Computed values

Formula	Space group	Case	Functional	Remark	Result
tetragonal Al2Zn2K	No. 139	-	r2SCAN+D3(BJ)	-	density of states within about 0.2 eV of the Fermi energy 0.435 states/eV per atom
4H-Ge	-	-	DFT (PBE)	doubtful	energy relative to the P43212 phase -128.8 meV per atom
CdPbO2	-	sheet	DFT (PBE)	doubtful	E_vac − E_VBM 3.91 eV
orthorhombic WVN2	No. 25	+0.8% isotropic strain within the (001) plane	DFT (PBEsol)	-	length of lattice vector a 2.767 Å; lattice parameter b 2.823 Å; cell parameter along the c axis 4.803 Å; crystal density 11.63 g/cm3; mean nearest-neighbour (NN) spacing 2.113 Å; minimum distance from V to its nearest neighbors 2.106 Å